compound	symmetry	case	functional	remark	γ_surf [J m⁻²]
monoclinic CaMg₂Zn₉ (100) surface	C2/m, No. 12	8.5 Å slab	r2SCAN	-	1.02
monoclinic Ba₈Au₂P (010) surface	C2/m, No. 12	9.9 Å slab	HSE06	doubtful: it includes the strain energy of another functional's geometry	0.30
LaSeF	P63/mmc	(11-20) surface, 6.3 Å film	LDA	doubtful: it includes the strain energy of another functional's geometry	1.07
monazite-type SrSeO₄ (001) surface	-	3.5 Å slab	mBEEF	doubtful: it includes the strain energy of another functional's geometry	0.39
tetragonal MgZn₂Te₃ (100) surface	I4̄m2, No. 119	4.4 Å slab	HSE06	-	0.24
tetragonal UCoP₂ (100) surface	P4/nmm, No. 129	7.3 Å slab	LDA	doubtful: it includes the strain energy of another functional's geometry	1.86
hexagonal Fe₃As (0001) surface	P6₃/mmc, No. 194	10.5 Å slab	LDA	doubtful: it includes the strain energy of another functional's geometry	1.73
rhombohedral BaAuGa₂ (112̄0) surface	R3̄m, No. 166	6.6 Å slab	PET-OMat-S (machine-learned potential)	-	0.54
tetragonal Ra₂MgF₆ (100) surface	I4/mmm, No. 139	8.2 Å slab	r2SCAN	-	0.56
monoclinic Pt₃Pd₇ (100) surface	C2/m, No. 12	13.7 Å slab	PET-OMat-S (machine-learned potential)	-	1.74
tolovkite (IrSbS)	P2₁3, No. 198	(001)-oriented surface, 15.1 Å slab	r2SCAN	-	1.25
orthorhombic CoAsS (010) surface	Pmn2₁, No. 31	13.6 Å slab	vdW-DF2	doubtful: it includes the strain energy of another functional's geometry	1.19
rhombohedral CsLuTe₂ (112̄0) surface	R3̄m, No. 166	4.4 Å slab	PBEsol	-	0.29
monoclinic Ag₈In₂Sn (001) surface	C2/m, No. 12	12.7 Å slab	LDA	doubtful: it includes the strain energy of another functional's geometry	1.14
trigonal Rh₃NiGa₂ (112̄0) surface	P3̄m1, No. 164	6.3 Å slab	HSE06	doubtful: it includes the strain energy of another functional's geometry	1.84
trigonal RhPd₂In₆ (101̄0) surface	P3̄m1, No. 164	7.8 Å slab	PET-OMat-S (machine-learned potential)	-	0.76
monoclinic In₂Al₃P₂As₃ (100) surface	C2, No. 5	4.5 Å slab	PBEsol	-	1.09
monoclinic Ni₃Cu₇ (010) surface	C2/m, No. 12	5.3 Å slab	MACE-MPA-0 (machine-learned potential)	-	1.62
tetragonal YCo₂Ge₂ (100) surface	P4/nmm, No. 129	6.0 Å slab	HSEsol	doubtful: it includes the strain energy of another functional's geometry	1.84
orthorhombic KTlCdSnTe₄ (001) surface	I222, No. 23	12.7 Å slab	optB88-vdW	doubtful: it includes the strain energy of another functional's geometry	0.31
tetragonal HfZrBi (100) surface	I4mm, No. 107	11.2 Å slab	PBEsol	-	1.66
monoclinic MgAg₃ZnGa (001) surface	P2₁/m, No. 11	8.9 Å slab	HSE06	doubtful: it includes the strain energy of another functional's geometry	0.64
Ca2PtP	Amm2	(010) surface, 6.4 Å film	r2SCAN	-	0.95
orthorhombic Sr₂HfTe₄ (010) surface	Pbam, No. 55	13.1 Å slab	PET-OMAD-S (machine-learned potential)	-	0.47